Simulation summary

r²SCAN run on La7Pt3 (space group P63mc), (0001) surface, ending in half a plane of La over 3 Pt finished: E_vac − EF = 2.85 eV
r²SCAN run on ZrTa2N (space group P4/nmm), (100) surface, ending in ZrTa2N over ZrTa2N finished: E_vac − EF = 3.56 eV
r²SCAN run on Co₃Ga₂Ge₂(101) slab (space group Immm), Ge termination above Co finished: E_vac − EF = 4.81 eV
r²SCAN run on Th₂Pd₂In(110) slab (space group P4/mbm), Pd termination above Th₂Pd₂ finished: E_vac − EF = 4.01 eV
r²SCAN run on Y₅MgCu₄(100) slab (space group P4/mmm), Cu (out of MgCu₄) termination above 5 Y finished: E_vac − EF = 3.54 eV
r²SCAN run on δ-Ni2Al3 (space group P-3m1), (10-10) surface, ending in NiAl over NiAl finished: E_vac − EF = 4.37 eV
r²SCAN run on SrCdGe(100) slab (space group Pnma), Sr termination above Cd finished: E_vac − EF = 1.80 eV
r²SCAN run on Sc₆InS₄(100) slab (space group Cmcm), Sc₆InS₄ termination above Sc₆InS₄ finished: E_vac − EF = 2.98 eV
r²SCAN run on Y₆RuRh₅(010) slab (space group Cmmm), Y₂Rh₂ termination above Y₂RuRh finished: E_vac − EF = 3.57 eV
r²SCAN run on Mg₂NbRh₃(101̄2) slab (space group P3̄m1), Mg₂NbRh₃ termination above Mg₂NbRh₃ finished: E_vac − EF = 4.46 eV
r²SCAN run on HoFe₂Ge₂(001) slab (space group I4/mmm), Ho termination above Ge finished: E_vac − EF = 2.56 eV
r²SCAN run on V₅MoFe₂(110) slab (space group I4/mmm), V₂Fe₂ termination above V₃Mo finished: E_vac − EF = 4.53 eV
r²SCAN run on Y₃Mg₃PdGa₂(112̄0) slab (space group P6̄2m), a half-occupied layer of Mg termination above 2 Y finished: E_vac − EF = 2.81 eV
r²SCAN run on RuNbO₄(101) slab (space group I4₁md), O termination above RuO₂ finished: E_vac − EF = 5.88 eV
r²SCAN run on HfRh₄Zn₃(001) slab (space group P4/mmm), 2 Zn termination above 2 Rh finished: E_vac − EF = 3.66 eV
r²SCAN run on U₂Co₂Al(100) slab (space group P4/mbm), a half-occupied layer of Al termination above Co finished: E_vac − EF = 3.91 eV
r²SCAN run on NpB₄(110) slab (space group P4/mbm), B termination above 2 B finished: E_vac − EF = 4.70 eV
r²SCAN run on LaNi₄Rh(110) slab (space group Cmmm), LaNi termination above Ni finished: E_vac − EF = 3.15 eV
r²SCAN run on skutterudite PrFe₄Sb₁₂(110) slab, a half-occupied layer of Sb termination above Fe₂Sb₂ finished: E_vac − EF = 4.58 eV
r²SCAN run on Y₄C₇(001) slab (space group P2₁/c), Y termination above Y finished: E_vac − EF = 3.51 eV
r²SCAN run on Sr₂Pd(001) slab (space group Pnma), Sr termination above Pd, Sr and Sr finished: E_vac − EF = 2.54 eV
r²SCAN run on Ru₂FeAl(111) slab (space group Fm3̄m), a half-occupied layer of Al termination above Ru finished: E_vac − EF = 4.52 eV
r²SCAN run on Hf₆FeGa₂(0001) slab (space group P6̄2m), Hf₃Ga₂ termination above Hf₃Fe finished: E_vac − EF = 3.45 eV
r²SCAN run on Na2Ti2Sb2O (space group I4/mmm), (101) surface, ending in TiO over Na finished: E_vac − EF = 2.54 eV
r²SCAN run on Zr₂VMo₃(0001) slab (space group R3̄m), 3 Mo termination above Zr finished: E_vac − EF = 4.63 eV
r²SCAN run on MnN(001) slab (space group Pmmn), Mn termination above N finished: E_vac − EF = 3.96 eV
r²SCAN run on WC-type NbN (space group P-6m2), (10-10) surface, ending in Nb over N finished: E_vac − EF = 5.30 eV [experiment: NbN (phase not stated): work function 3.92 eV]
r²SCAN run on LaBi₃Mn₄O₁₂(100) slab (space group Pm), 2 O termination above O and Bi₂Mn₂ finished: E_vac − EF = 4.53 eV
r²SCAN run on Li₈Bi₂PdO₁₀(205̄) slab (space group C2/m), Li₈Bi₂PdO₁₀ termination above Li₈Bi₂PdO₁₀ finished: E_vac − EF = 5.12 eV
r²SCAN run on Ti₃Ru₄Zn(101̄1) slab (space group R3̄m), Zn termination above Ru finished: E_vac − EF = 4.35 eV
r²SCAN run on Nb2AlC MAX phase (space group P63/mmc), (0001) surface, ending in Nb over C finished: E_vac − EF = 4.73 eV
r²SCAN run on LaFe₂Ge₂(001) slab (space group I4/mmm), La termination above Ge finished: E_vac − EF = 2.38 eV